Computed values

EuHCl [P4/nmm, #129], +1% uniaxial strain along [110] | DFT-HSE06 | magnetic moment per atom 2.33 μB per atom
MnRu2Li [Fm-3m] | WC (remark: not the ground state) | magnetic moment per atom 0.13 μB per atom
CaIrO3-type Fe2O3, -0.8% biaxial strain in the (001) plane | DFT-PBEsol | magnetic moment per atom 1.19 μB per atom; vs experimental value: unstrained Fe2O3 (γ (spinel structure), Fd-3m): saturation moment per atom = 0.472 μB (1.3 to 4.2 K, ballistic magnetisation)
TaCo2Al [Fm-3m, #225], -2% biaxial strain in the (110) plane | r²SCAN+SOC | magnetic moment per atom 0.50 μB per atom; vs experimental value: unstrained TaCo2Al (L2_1, Fm-3m): saturation moment per atom = 0.375 μB